Computed values

Crystal; Method; E_rel (start = 0) [eV]
Si: silicon with 1 B, 1 N and 2 H added, and 1 Si removed, structure b0ebb1; DFT (r2SCAN); -0.52